First-principles data

Crystal & System & Method & Average V–Cl bond length [angstrom] & Mean distance from vanadium to its oxo oxygen atoms [angstrom] & Mean V–O(aqua) distance [angstrom] & Number of H-bonds donated by the solute to the outer waters & Number of HOH···solute hydrogen bonds from the outer waters \\
\hline
aqueous species VOCl(H₂O)₄⁺ & octahedral coordination, spin doublet & B3LYP-D4/C-PCM with 12 explicit outer waters & 2.393 & 1.586 & 2.122 & 8 & 2 \\